Calculated properties

Q: What does DFT-HSE06 give for the WHfN (11-20) surface in P3m1, No. 156 (4.7 Å thick film) (remark: doubtful: it includes the strain energy of another functional's geometry)?
A: The surface formation energy is 2.4 J m-2.

Q: What does LAK give for the ordered In0.5Al0.5Se (001) surface in C2/c, No. 15 (22.1 Å thick film) (remark: doubtful: it includes the strain energy of another functional's geometry)?
A: The surface formation energy is 0.4 J m-2.

Task: estimate the DFT-r2SCAN result for the GaSrN (100) surface in P4/nmm, No. 129 (3.8 Å thick film).
Answer: surface formation energy 0.8 J m-2

Task: estimate the DFT-PBEsol result for the double perovskite BYNO (110) surface (5.9 Å thick film).
Answer: surface formation energy 1.2 J m-2